First-principles data

Nb₇TaLi₈O₂₄ (space group R3), Va_Li×, 9b position, fractional coordinates (0.17, 0.83, 0.33), lithium-rich conditions; r²SCAN; defect formation enthalpy ΔH_f: 5.47 eV
(1 1 0)-oriented A-site-ordered perovskite V₄Pd₃CaO₁₂ surface, top layer 2 O, then O; r²SCAN; workfunction: 5.18 eV
CdHgS₂ (space group Pna2₁), Va_Cd; r2SCAN+rVV10 with HSE06 band edges; ZPL position for hole capture by a center of charge +1: 0.70 eV; lattice relaxation energy for hole capture by the +1 charge state: 1.06 eV
SmRbO₂ (space group R-3m), N_O; HSE (remark: 4f levels left out); transition level ε(2+/3+) measured from the VBM: 0.24 eV; transition level ε(2+/3+) measured down from the CBM: 4.69 eV; transition level ε(+/2+) measured from the VBM: 1.14 eV; transition level ε(+/2+) measured down from the CBM: 3.79 eV; transition level ε(0/+) measured from the VBM: 1.49 eV; transition level ε(0/+) measured down from the CBM: 3.44 eV